Computed values

| Formula | System | Method | Remark | Result |
|---|---|---|---|---|
| a-InGaZnO4 (low density, 4.75 g/cc) | Ga atom (bonded to 4 O; 3.00 Å from the defect) at an O vacancy (charge +2; the missing O was bonded to 1 In, 1 Ga and 1 Zn; nearest metals In at 2.4 Å, Zn at 2.5 Å, Ga at 3.0 Å, Ga at 3.4 Å and Zn at 3.8 Å) | r²SCAN | such values missed their lab check; a learned potential made the glass; includes a lasting rearrangement of the glass | C_Q(⁷¹Ga) -8.6 MHz; quadrupole asymmetry parameter η 0.85 |
| amorphous In-Ga-Zn-O (In:Ga:Zn = 1:3:2) | Ga atom (bonded to 4 O; 3.50 Å from the defect) at an O vacancy holding one H (charge +1; as H on metal; the missing O was bonded to 3 Ga; nearest metals Ga at 1.7 Å, Ga at 2.0 Å, Ga at 2.2 Å, Ga at 3.5 Å and Ga at 3.5 Å) | r²SCAN | such values missed their lab check; a learned potential made the glass; the sign means little, as η is near 1 | C_Q(⁷¹Ga) 18.8 MHz; quadrupole asymmetry parameter η 0.93 |
| amorphous Ga2O3 (a-Ga2O3) | Ga atom (bonded to 4 O; 3.35 Å from the defect) at interstitial H (charge -1; as a hydroxyl; nearest metals Ga at 2.5 Å, Ga at 2.5 Å, Ga at 2.8 Å, Ga at 3.0 Å and Ga at 3.0 Å) | HSE06 on r2SCAN geometries | such values missed their lab check; a learned potential made the glass; metals trap two of the electrons, and in HSE06 such forms are almost never as stable as charge +1; includes a lasting rearrangement of the glass; the sign means little, as η is near 1 | C_Q(⁷¹Ga) 26.1 MHz |
| amorphous In-Ga-O with In:Ga = 1:1 | Ga atom (bonded to 4 O at 1.82 to 1.90 Å) (the higher in coupling of 2 such), pristine, quenched model 4 | r²SCAN | such values missed their lab check; a learned potential made the glass | C_Q(⁷¹Ga) 24.7 MHz; quadrupole asymmetry parameter η 0.34 |
| amorphous In-Ga-Zn-O (In:Ga:Zn = 3:2:1) | Ga atom (bonded to 4 O; 3.20 Å from the defect) at an O vacancy holding two H (charge +2; as one H on metal and a hydroxyl; the missing O was bonded to 2 In and 1 Zn; nearest metals In at 1.9 Å, Zn at 2.3 Å, In at 2.6 Å, Ga at 2.9 Å and Ga at 3.3 Å) | LAK on r2SCAN geometries | such values missed their lab check; a learned potential made the glass | C_Q(⁷¹Ga) -11.2 MHz |
| amorphous Ga-Zn-O with Ga:Zn = 5:1 | Ga atom (bonded to 5 O; 3.90 Å from the defect) at an O vacancy (charge 0; the missing O was bonded to 2 Ga and 2 Zn; nearest metals Ga at 1.5 Å, Ga at 1.7 Å, Zn at 2.5 Å, Zn at 2.6 Å and Ga at 3.3 Å) | r²SCAN | such values missed their lab check; a learned potential made the glass; the sign means little, as η is near 1 | C_Q(⁷¹Ga) -10.3 MHz; quadrupole asymmetry parameter η 0.96 |